Calculated properties

r2SCAN+rVV10 run on Mg3(TeO3)2Cl2 (C2/m) (remark: elastically unstable) finished: second-order elastic constant C46 = 0.0 GPa
r²SCAN run on Sr3Au4Al2 (C2/m) finished: second-order elastic constant C44 = 15.6 GPa, second-order elastic constant C55 = 19.5 GPa, second-order elastic constant C66 = 22.0 GPa, second-order elastic constant C15 = 2.8 GPa, second-order elastic constant C25 = -3.7 GPa, second-order elastic constant C35 = -3.3 GPa
r²SCAN run on Y3CoAg (P-1) finished: second-order elastic constant C45 = -3.9 GPa, second-order elastic constant C46 = -1.3 GPa, second-order elastic constant C56 = 0.4 GPa
r²SCAN run on TaPd2Pt8 (C2/m) finished: second-order elastic constant C46 = 4.1 GPa
r²SCAN run on Ba3Rh4In2 (C2/m) finished: second-order elastic constant C46 = 0.9 GPa
r²SCAN run on CaMgGeO4 (Pnma) finished: second-order elastic constant C11 = 153 GPa, second-order elastic constant C12 = 69.6 GPa, second-order elastic constant C13 = 62.8 GPa, second-order elastic constant C22 = 168 GPa, second-order elastic constant C23 = 69.2 GPa, second-order elastic constant C33 = 232 GPa
r²SCAN run on Sr3ScNb2O9 (P-3m1) finished: second-order elastic constant C11 = 293 GPa, second-order elastic constant C12 = 104 GPa, second-order elastic constant C13 = 120 GPa, second-order elastic constant C33 = 280 GPa, second-order elastic constant C44 = 107 GPa, second-order elastic constant C14 = -20.7 GPa
r2SCAN+U run on La4MgMo2O12 (P-1) finished: second-order elastic constant C45 = 2.5 GPa, second-order elastic constant C46 = -4.2 GPa, second-order elastic constant C56 = 3.1 GPa
r2SCAN+rVV10 run on C13H6O4S5 (Cm) finished: second-order elastic constant C44 = 12.6 GPa, second-order elastic constant C55 = 5.1 GPa, second-order elastic constant C66 = 3.7 GPa, second-order elastic constant C15 = -1.2 GPa, second-order elastic constant C25 = -1.9 GPa, second-order elastic constant C35 = 6.9 GPa
r²SCAN run on Ca3Zn2Ga3 (Cmcm) finished: second-order elastic constant C11 = 101 GPa, second-order elastic constant C12 = 33.5 GPa, second-order elastic constant C13 = 27.4 GPa, second-order elastic constant C22 = 82.9 GPa, second-order elastic constant C23 = 31.9 GPa, second-order elastic constant C33 = 88.3 GPa
r2SCAN+rVV10 run on C22H28N2O2S2 (C2) finished: second-order elastic constant C44 = 5.9 GPa, second-order elastic constant C55 = 6.9 GPa, second-order elastic constant C66 = 6.2 GPa, second-order elastic constant C15 = 3.0 GPa, second-order elastic constant C25 = 1.2 GPa, second-order elastic constant C35 = 2.8 GPa
r²SCAN run on Zr3Rh4Zn (R-3m) (remark: elastically unstable) finished: second-order elastic constant C11 = 221 GPa, second-order elastic constant C12 = 183 GPa, second-order elastic constant C13 = 134 GPa, second-order elastic constant C33 = 263 GPa, second-order elastic constant C44 = -28.3 GPa, second-order elastic constant C14 = -31.1 GPa